Simulation summary

Formula; Space group; Functional; Average QTAIM charge of Zn [e]; Average QTAIM charge of Sc [e]; Average QTAIM charge of N [e]
ZnSc4N3; P63/mmc; r2SCAN meta-GGA; -1.18; 1.74; -1.92